Simulation summary

With optB88-vdW//rev-vdW-DF2, we obtain for c-[CH(O)CHCHCHCH]* + O* → c-[CCHCH(O)CHCH]* + OH* on Ru(10-11) (remark: the same calculation in rev-vdW-DF2 missed its lab check) an activation energy E_a (reference: reactants adsorbed separately) of 1.67 eV.

With rev-vdW-DF2, we obtain for the reaction Mo((CH3)3CN)2Cl2* + Al(CH3)3* → Mo((CH3)3CN)2Cl* + Al(CH3)3Cl* on Mo(110) (remark: this method missed its lab check; only an estimate, as no saddle converged; the top lies below the separated reactants or products) an activation energy E_a (reference: reactants adsorbed separately) of 0.85 eV.